Computed values

Q: What does r2SCAN+U give for Rb3Ce(PO4)2 (P-3m1, #164)?
A: The in-plane electron effective mass m*ab is 19 mₑ.

Task: estimate the DFT (r2SCAN) result for BaPt4Al6 (P-6m2).
Answer: formation energy per atom -0.97 eV atom⁻¹

Task: estimate the r2SCAN+rVV10 result for V4SbTe8 (F-43m).
Answer: crystal density 6.15 g/cm³

Task: estimate the DFT (r2SCAN) result for V5W4Pd (P4/mmm, #123).
Answer: mean V Bader volume 10.2 Å^3, mean W Bader volume 18.7 Å^3 and mean Pd Bader volume 18.8 Å^3

Q: What does r2SCAN+rVV10 give for Ba4N2IBr (R-3m, #166)?
A: The mean Ba Bader volume is 27.9 Å^3, the mean N Bader volume is 22.1 Å^3, the mean I Bader volume is 45.8 Å^3 and the mean Br Bader volume is 38.6 Å^3.

Task: estimate the r2SCAN+rVV10 result for Cs2Au2ZrTe4 (C222, #21).
Answer: first-order pressure coefficient of the electronic gap -71.5 meV/GPa, theoretical band gap volume deformation potential 1.90 eV, theoretical V(∂Eg^dir/∂V) 0.81 eV and bulk modulus −V(∂P/∂V) 26.6 GPa

Task: estimate the DFT (r2SCAN) result for Y4PtAl3 (Pmm2, #25).
Answer: formation energy per atom -0.68 eV atom⁻¹

Task: estimate the DFT (r2SCAN) result for Sr5In5Sn (P-6m2).
Answer: ωp 2.28 eV, Fermi-surface rms average of vF 3.79 ×10⁵ m/s, resistivity–mean free path product (ρλ) 38.9 ×10⁻¹⁶ Ω m², lowest free-carrier plasma energy 1.98 eV, ħω_p (max) 2.42 eV and resistivity scaling figure of merit ρλ for the best axis 35.0 ×10⁻¹⁶ Ω m²

Task: estimate the r2SCAN+rVV10 result for C8H10Cu2F4N4O2 (P21/c).
Answer: avg. Bader charge (Cu) 1.31 e, avg. Bader charge (C) 0.58 e, avg. Bader charge (O) -1.25 e, avg. Bader charge (N) -1.30 e, avg. Bader charge (H) 0.35 e and avg. Bader charge (F) -0.77 e

Task: estimate the r2SCAN+rVV10 result for C10H13NO4 (P-1, #2).
Answer: me* at 13° from the (100) plane normal 0.90 mₑ, effective electron mass along a direction 18° from [010] 4.8 mₑ and me* (16° from c*) 8.5 mₑ

Q: What does DFT (r2SCAN) give for Zr4In2BN (P-3m1)?
A: The real relative permittivity (n² − k²) at 633 nm is 0.97 and the imaginary part of the dielectric function at 633 nm is 22.

Q: What does DFT (r2SCAN) give for Ba2Sc2O5 (Ima2, #46)?
A: The stiffness coefficient c11 is 157 GPa, the stiffness coefficient c12 is 89.4 GPa, the stiffness coefficient c13 is 79.6 GPa, the stiffness coefficient c22 is 177 GPa, the stiffness coefficient c23 is 56.7 GPa and the stiffness coefficient c33 is 184 GPa.

Q: What does DFT (r2SCAN) give for the Mössbauer hyperfine parameters of 121Sb in CaAg2SbS4 (I-4m2, #119)?
A: The Sb isomer shift relative to InSb is -5.93 mm/s, the Sb quadrupole coupling constant is 2.14 mm/s, the antimony electric field gradient (Vzz) is -4.88 ×10²¹ V/m² and the quadrupole asymmetry parameter for antimony is 0.00.

Task: estimate the r2SCAN + SOC result for BaHf4N6 (Cmcm, #63).
Answer: VB spin splitting 0.00 meV, VB spin-splitting coefficient α 0.00 eV Å, energy separation of the spin-split conduction bands 0.00 meV and coefficient α of the linear-in-k spin splitting in the conduction band 0.00 eV Å

Q: What does DFT (r2SCAN) give for Ti3VZn2 (Cmmm, #65)?
A: The DOS at the Fermi level is 0.53 per eV per atom.

Q: What does DFT (r2SCAN) give for Li3PtSc3O8 (R-3m, #166)?
A: The minimum platinum–oxygen bond distance d_min is 2.04 Å, the minimum scandium–oxygen bond distance d_min is 2.09 Å and the minimum lithium–oxygen bond distance d_min is 2.19 Å.

Task: estimate the DFT (r2SCAN) result for Mg6Pt5Au (Cmmm, #65).
Answer: stiffness coefficient c11 201 GPa, stiffness coefficient c12 88.9 GPa, stiffness coefficient c13 108 GPa, stiffness coefficient c22 200 GPa, stiffness coefficient c23 109 GPa and stiffness coefficient c33 161 GPa

Task: estimate the hybrid DFT (HSE06) result for TlTiO(PO4) (Pnna).
Answer: theoretical energy gap 3.58 eV

Task: estimate the DFT (r2SCAN) result for BaSrAg (I4mm, #107).
Answer: ωp 3.35 eV, Fermi-surface rms average of vF 4.70 ×10⁵ m/s, resistivity–mean free path product (ρλ) 21.6 ×10⁻¹⁶ Ω m², lowest free-carrier plasma energy 3.01 eV, ħω_p (max) 3.50 eV and resistivity scaling figure of merit ρλ for the best axis 19.0 ×10⁻¹⁶ Ω m²

Q: What does r2SCAN+rVV10 give for Cs2RbH3 (P-3m1)?
A: The energy above the convex hull is 8 meV/atom, the energy of cohesion is 1.85 eV atom⁻¹ and the crystal density is 3.34 g/cm³.

Q: What does r2SCAN+rVV10 give for C15H8BrNS2 (P-1)?
A: The ΔE(VB1–VB2) is 0.36 eV.

Q: What does r2SCAN+rVV10 give for C5H4BrNO (Pna21)?
A: The mean C Bader volume is 9.8 Å^3, the mean H Bader volume is 5.2 Å^3, the mean O Bader volume is 17.8 Å^3, the mean N Bader volume is 14.3 Å^3 and the mean Br Bader volume is 33.8 Å^3.

Task: estimate the DFT (r2SCAN) result for SrRh2InGe (P4/nmm, #129).
Answer: DOS at the Fermi level 0.40 per eV per atom

Task: estimate the DFT (r2SCAN) result for ScHf3Zn8 (P3m1, #156).
Answer: ρλ product along the least favorable axis 20.0 ×10⁻¹⁶ Ω m² and transport spin polarisation -15 %